Calculated properties

Formula, Symmetry, System, Method, Remark, Result
a-In–Ga–Zn–O with cation ratio In:Ga:Zn = 3:2:1, -, "O atom (bonded to 2 In and 2 Ga; 3.93 Å from the defect) at an O vacancy holding one H (charge -1; as H on metal; the missing O was bonded to 3 In; nearest metals In at 1.9 Å, In at 2.0 Å, In at 2.4 Å, In at 3.0 Å and Ga at 3.5 Å)", DFT-r2SCAN, "such values missed their lab check; a learned potential made the glass; metals trap two of the electrons, and in HSE06 such forms are almost never as stable as charge +1", NQCC C_Q for ¹⁷O 2.38 MHz; electric field gradient asymmetry parameter 0.75
Mn at the bcc Mo Σ5(001) twist boundary, -, "occupying Mo lattice sites, 2.01 solutes per nm²", PBEsol + Landauer transport, the same calculation in r2SCAN missed its lab check on pure metals' clean boundaries; what a magnetic solute adds depends strongly on the functional; the functionals differ on the solute's moment; may not be converged, spin-up channel area-specific resistance 2.21 fΩ m²; spin-down specific resistance 2.15 fΩ m²
amorphous In-Ga oxide (In:Ga = 2:1), -, "O atom (bonded to 3 In; 3.15 Å from the defect) at an O vacancy holding two H (charge 0; as two H on metals; the missing O was bonded to 4 In; nearest metals In at 2.2 Å, In at 2.2 Å, In at 2.3 Å, In at 2.4 Å and Ga at 3.7 Å)", DFT-r2SCAN, such values missed their lab check; a learned potential made the glass, NQCC C_Q for ¹⁷O 5.68 MHz; electric field gradient asymmetry parameter 0.32
a regular Si-Si bond with added 2 H near the interface of Si4O5N2 on Si(001), -, 0.1 Å into the amorphous Si4O5N2 from interface 2, HISS, one site in one model; a lower state of another sort isn't counted; not checked against measurements, passivation energy relative to H2 molecules (negative if exothermic) with the Fermi level at Si midgap 0.52 eV
unmodified cobalt (0001), -, "ordered monolayer of the alkyne C12H5F17 (R-C≡CH → RCC* + ½ H2, R = 1H,1H,2H,2H-perfluorodecyl), surface density 3.17 molecules per nm², 1 in each cell", optB88-vdW on rev-vdW-DF2 geometries, this kind of calculation missed its lab check; such changes were mostly too negative; noisy by about 0.05 eV, work function shift ΔΦ on coating 0.14 eV
rhombohedral Bi2Se3, -, "germanium incorporated on the selenium sublattice, substitutional on Wyckoff letter c (multiplicity 6), bismuth coordination number 3, mean neighbour distance 2.85 Å", r2SCAN+rVV10, this charge state isn't settled, minimum Ge–Bi interatomic distance in charge state -1 2.82 angstrom; off-centre displacement of the Ge atom at charge -1 0.36 angstrom; minimum Ge–Bi interatomic distance in charge state -2 2.83 angstrom; off-centre displacement of the Ge atom at charge -2 0.43 angstrom
alpha-quartz SiO2, "P3_221, no. 154", "sulfur incorporated on the oxygen sublattice adjacent to a vacancy on the silicon sublattice, most stable configuration of each charge state", DFT-HSE06, not checked against measurements, "relaxation volume for q = +2, EF at the VBM -13.6 Å³; relaxation volume (charge state +2, electron reservoir at the CBM) 20.0 Å³; dE_f/dε_∥ ((001) biaxial strain, tension positive, charge state +2, EF = E_VBM) 46 meV/%; minimum ∂E_form/∂ε over orientations, uniaxial tension along [100] with lateral relaxation, charge state +2, Fermi level at Ev -10 meV/%; upper limit over orientations of the formation energy vs. tensile strain slope, uniaxial stress along [100], charge +2, Fermi energy at the valence band edge 70 meV/%"
adsorbate-free amorphous Al2O3, -, "etch step *AlBr2 + HBr(g) → *AlBr2-Br + H (on 1 Br) (HBr splitting its H-Br bond; once the site has reacted with 2 HBr), initial Al coordination: O at 1.70, O at 1.78, O at 1.83, Br at 2.29 Å, lateral cell area 1.11 nm²", HSE06-D3(BJ)//r2SCAN+rVV10, one patch of a glass that a learned potential made; the reference surface relaxed to a lower form; the site starts with other ligands than the equation's, "theoretical gap between the highest occupied and lowest unoccupied levels of the thin slab before reaction, including surface states 5.20 eV; E_HOMO (slab, before reaction, vs. vacuum) -8.08 eV; slab LUMO energy vs. vacuum before the reaction step -2.89 eV"
CH3OH adsorbed on the Rh(111) surface with 1.9 preadsorbed EtCp ligands per nm², -, simulation cell of 1.57 nm² in the surface plane, rev-vdW-DF2, this method missed its lab check on clean surfaces, adsorption energy (negative values indicate binding) -0.60 eV
"aqueous Ge–Si hydrolysis (cluster: Ge(OH)3-SiH3, model for: SiGe, reagent: H2O, assisting species: H3PO4)", -, "with 3 extra explicit water molecules and 1 M etchant, via an associative route other than the lowest route identified", ωB97M-V/SMD//B3LYP-D4, this method missed its lab check; ωB97M-V's barriers for Ge and SiGe are far above those from measured etch rates, "ΔG‡(25 °C, largest rise from reactants or any earlier minimum) 183.8 kJ mol⁻¹"
planar-constrained hexagonal h-ZnO with 8.33% of the cations replaced by Ca, -, "epitaxial constraint: wurtzite-phase (0001), biaxial strain +1%, single quasirandom configuration, Zn44Ca4O48", r2SCAN+rVV10, not checked against measurements, a 3.304 angstrom; unit-cell dimension along the c axis 4.771 angstrom
C on O's site with added H near the interface of amorphous Al2O3 on amorphous InGaZnO4, -, 0.1 Å into the amorphous InGaZnO4 from interface 2, DFT-HSE06, one site in one model; its depth differs with its charge, "total spin magnetization in charge state +4 1 μ_B; largest atomic Hirshfeld spin population, on C, charge state +4 0.32 μ_B"
gaseous GeFBr3, -, name: tribromofluorogermane, binary-encounter-Bethe (BEB) theory on Hartree-Fock orbitals with an ωB97M-V threshold, this method missed its lab check, peak value of the total electron ionisation cross-section Q_ion 14.1 Å²
reaction Al(C2H5)2(hfac)* → Al(C2H5)(hfac)* + C2H5* on Al/Cu-terminated θ-CuAl2(101), -, hfac: hexafluoroacetylacetonate, RPBE//rev-vdW-DF2, an earlier saddle may be higher; further bonds break past the saddle, apparent activation energy relative to the gas-phase reactant 0.56 eV
the reaction H2* → 2 H* on Al/Ni-terminated NiAl(110) precovered with 14.9 H per nm², -, 0.94 nm² cell, optB88-vdW//rev-vdW-DF2, "not checked against measurements; the layer rearranges into a higher form than its reference, and a lower one may exist", ΔE of reaction with adsorbates at infinite separation -0.07 eV
non-crystalline In-Ga oxide of metal composition In:Ga = 1:1, -, "O atom (bonded to 3 In at 2.01 to 2.22 Å), defect-free, melt-quenched sample 7", DFT-r2SCAN, such values missed their lab check; a learned potential made the glass, NQCC C_Q for ¹⁷O 4.16 MHz; electric field gradient asymmetry parameter 0.58